Computed values

compound  case  theory  remark  result
H interstitial near the Al₂SiO₅/GaN(0001) interface  2.5 Å into the amorphous Al2SiO5 from interface 1, the Ga face, (0001), of GaN against Al2SiO5, bonded to 1 O at charge +1, bonded to 1 Al + 1 Si at charge -1, Fermi level at the VBM of GaN, against H2 molecules  r2SCAN  one site in one model; includes a wider rearrangement of the stack; not checked against measurements  defect formation energy in charge state -1 3.14 eV
atomic H on MeCp-precovered (2.2 nm⁻²) Ir(211)  surface cell area 1.82 nm²  r2SCAN+rVV10//rev-vdW-DF2  the same calculation in rev-vdW-DF2 missed its lab check on clean surfaces  H₂(g)-referenced formation energy -0.68 eV
RuF adsorbed on Ru/Si-terminated CsCl-type RuSi(110) precovered with 14.4 Ru per nm²  surface cell area 0.97 nm²  optB88-vdW//rev-vdW-DF2  the same calculation in rev-vdW-DF2 missed its lab check on clean surfaces; the surface itself rearranges; the program warned about an electronic state  formation energy (reference species: Ru(s), HF(g), H₂(g)) -1.20 eV; adsorption energy relative to that on the clean surface (positive = destabilized) -1.94 eV
CHOH adsorbed on Al-terminated D023-ZrAl3(110)  -  RPBE//rev-vdW-DF2  the same calculation in rev-vdW-DF2 missed its lab check  ΔE_f (vs. CH₄(g), H₂O(g), H₂(g)) 2.10 eV
CHCN/CoSi₂(110) with mixed Co/Si termination  -  r2SCAN+rVV10//rev-vdW-DF2  the same calculation in rev-vdW-DF2 missed its lab check  ΔE_f (vs. CH₄(g), NH₃(g), H₂(g)) 3.31 eV
AlH(CH3) adsorbed on Al/Ni-terminated NiAl(110) precovered with 5.3 CH3 per nm²  0.94 nm² cell  optB88-vdW//rev-vdW-DF2  the same calculation in rev-vdW-DF2 missed its lab check on clean surfaces  formation energy with respect to solid Al and gas-phase CH₄ -0.63 eV; adsorption energy relative to that on the clean surface (positive = destabilized) -0.09 eV
atomic Si adsorbed on Si-terminated IrSi(011) (axes b < a < c) precovered with 12.7 Si per nm²  surface cell area 1.57 nm²  RPBE//rev-vdW-DF2  the same calculation in rev-vdW-DF2 missed its lab check on clean surfaces; the surface itself rearranges  formation energy (reference species: SiH₄(g), H₂(g)) -0.09 eV; adsorption energy relative to that on the clean surface (positive = destabilized) 0.43 eV
interstitial O in non-crystalline Ga-Zn oxide of metal ratio Ga:Zn = 1:2  at a site where it rests at charge 0 as a peroxide ion, with O bonded to Zn at 1.97 Å, Zn at 2.04 Å, Zn at 2.20 Å, and O bonded to Zn at 2.01 Å, Ga at 2.20 Å, Zn at 2.50 Å, Fermi level at the conduction band minimum, against ½O2  r2SCAN  a learned potential made the glass; not checked against measurements, and a related check on crystals missed; one site in one model  formation energy in charge state -2 -1.48 eV
Ti on Hf's site near the interface of monoclinic HfO2(001) on amorphous SiO2  0.8 Å into the monoclinic HfO2 from interface 2, at a site bonded to 7 O, Fermi level at the VBM of monoclinic HfO2, against hcp Ti and hcp Hf  HISS  one site in one model; a hybrid's energy for a metal is a doubtful reference; not checked against measurements  defect formation energy in charge state 0 1.33 eV; defect formation energy in charge state -1 6.15 eV; defect formation energy in charge state -2 13.32 eV
C2H5 adsorbed on Rh(111) precovered with 3.0 PF3 per nm²  1.01 nm² cell  optB88-vdW//rev-vdW-DF2  the same calculation in rev-vdW-DF2 missed its lab check on clean surfaces  formation energy (reference species: CH₄(g), H₂(g)) 0.78 eV; adsorption energy relative to that on the clean surface (positive = destabilized) -0.12 eV
chlorine substituting for oxygen in amorphous indium gallium zinc oxide (In:Ga:Zn = 1:1:2)  where the host O had bonds of 1.88 Å to Ga and 2.02, 2.07 and 2.08 Å to Zn, Fermi level at the bottom of the conduction band, with respect to 1/2 Cl₂ and 1/2 O₂  HSE06 (relaxed in HSE06)  a learned potential made the glass; not checked against measurements; one site in one model; may include the glass's own relaxation  formation energy in charge state +1 1.49 eV
cyclo[CH(SiI)CHCHCHCH] adsorbed on Si-terminated Mo5Si3(110)  -  RPBE//rev-vdW-DF2  the same calculation in rev-vdW-DF2 missed its lab check; a bond is so stretched that an adsorbate may be little more than its pieces  E_f (vs. HI(g), SiH₄(g), CH₄(g), H₂(g)) 5.74 eV
H interstitial near the interface of fully strained Al₀.₂₅Ga₀.₇₅As on GaAs(001)  7.0 Å into the GaAs from interface 2, bonded to 1 As + 1 Ga at charge +1, bonded to 1 Ga at charge -1, Fermi level at the VBM of GaAs, against H2 molecules  HSE06  one site in one model; its depth differs with its charge; not checked against measurements  defect formation energy in charge state -1 2.42 eV
interstitial O in amorphous InGaZnO4 of low density (5.53 g/cm³)  at a site where it rests at charge 0 as a peroxide ion, with O bonded to Zn at 1.89 Å, In at 2.10 Å, and O bonded to Ga at 1.88 Å, Zn at 2.13 Å, Fermi level at the conduction band minimum, against ½O2  HSE06 (relaxed in HSE06)  a learned potential made the glass; not checked against measurements, and a related check on crystals missed; one site in one model  formation energy in charge state -1 0.07 eV; formation energy in charge state -2 -1.12 eV
CCCCC* on Al/Co-terminated CoAl(110) precovered with 3.3 I*/nm²  surface cell area 0.91 nm²  rev-vdW-DF2  this method missed its lab check on clean surfaces  formation energy (reference species: CH₄(g), H₂(g)) 9.26 eV; adsorption energy relative to that on the clean surface (positive = destabilized) 0.94 eV
interstitial O near the interface of HfSiO4 on Si(001)  7.1 Å into the amorphous HfSiO4 from interface 2, the lower (001) face of Si against HfSiO4, bonded to 1 Hf + 1 O at charge 0, bonded to 1 Hf + 1 Si at charge -2, Fermi level at the VBM of Si, against O2 molecules  HSE06  one site in one model; not checked against measurements  defect formation energy in charge state 0 1.52 eV; defect formation energy in charge state -2 -1.39 eV